DFT results

crystal & symmetry & system & theory & remark & result \\
\hline
rubidium lithium molybdate & Cc, monoclinic & O vacancy & DD-RSH-CAM & - & (2+/0) defect level above the top of the valence band 4.97 eV; (2+/0) defect level below the bottom of the conduction band 3.99 eV; (0/1-) defect level above the top of the valence band 8.21 eV; (0/1-) defect level below the bottom of the conduction band 0.75 eV \\
Ba2MgBi2 & Cmc21 & O on Bi's site, site 4a at 0 0.17 0.73 & HSE & - & (1+/0) defect level above the top of the valence band 0.51 eV; (1+/0) defect level below the bottom of the conduction band 0.44 eV; (0/1-) defect level above the top of the valence band 0.94 eV; (0/1-) defect level below the bottom of the conduction band 0.02 eV \\
tetragonal barium titanate & P4mm, tetragonal & Si dopant on an O site, site 1b at 0.5 0.5 0.04 & HSE & further charges may be stable; By its imaginary polar vibration the perfect crystal would distort at 0 K, and these numbers are for the undistorted form & (2+/1+) defect level above the top of the valence band 3.31 eV; (2+/1+) defect level below the bottom of the conduction band 0.04 eV \\
silver aluminate & Pna2$_1$, orthorhombic & H interstitial defect & DD-RSH-CAM & - & (1+/0) defect level above the top of the valence band 3.82 eV; (1+/0) defect level below the bottom of the conduction band 0.07 eV \\
arsenopyrite-type rhodium diphosphide & - & Si dopant on a P site, site 4e at 0.17 0.12 0.81 & r2SCAN with HSE06 band edges & - & (0/1-) defect level above the top of the valence band 0.01 eV; (0/1-) defect level below the bottom of the conduction band 0.81 eV \\
PbHgP$_{14}$ & Pnma, orthorhombic & H interstitial defect & HSE & - & (1+/1-) defect level above the top of the valence band 1.45 eV; (1+/1-) defect level below the bottom of the conduction band 0.59 eV \\
TaAg$_3$S$_4$ & P$\bar{4}$3m, cubic & S vacancy & r2SCAN+rVV10 with HSE06 band edges & - & (0/1-) defect level above the top of the valence band 2.56 eV; (0/1-) defect level below the bottom of the conduction band 0.22 eV \\
InBiTeS$_2$ & P2$_1$/m, monoclinic & Mg dopant on an In site & DD-RSH-CAM & further charges may be stable & (1+/1-) defect level above the top of the valence band 0.36 eV; (1+/1-) defect level below the bottom of the conduction band 1.28 eV \\